{"formula": "amorphous InGaZnO_x (In/Ga/Zn molar ratio 1/1/4)", "case": "Zn atom (bonded to 4 O; 3.92 Å from the defect) at an O vacancy holding two H (charge +2; as one H on metal and a hydroxyl; the missing O was bonded to 4 Zn; nearest metals Zn at 2.0 Å, Zn at 2.3 Å, Zn at 2.3 Å, Zn at 2.3 Å and Zn at 3.5 Å)", "xc": "HSE06 on r2SCAN geometries", "remark": "such values missed their lab check; a learned potential made the glass", "QCC C_Q for Zn-67 [MHz]": -16.8}
{"formula": "Si-terminated fluorite NiSi2(111) / C11b WSi2(110) junction", "case": "bottom layer first, 4 lower to 3 upper surface cells, strain at most 1.6%, close-packed rows parallel", "xc": "RPBE", "remark": "the same calculation in r2SCAN missed its lab check; an idealized interface", "work of adhesion W_ad of the NiSi₂ (lower)/WSi₂ (upper) interface [J/m²]": 1.82}